DFT results

Q: What does ωB97X-D3(BJ) give for gaseous LaBr3⁺ (doublet, cation of: lanthanum tribromide)?
A: The shortest center-to-ligand La-Br distance is 2.635 angstrom, the center-to-ligand d_max(La–Br) is 2.786 angstrom, the smallest Br–La–Br bond angle is 62 degrees and the largest bromine–lanthanum–bromine bond angle is 109 degrees.